Computed values

Q: What does PET-OMat-S (machine-learned potential) give for Ti3AlCo4 in Im-3m?
A: The K0 is 162 GPa.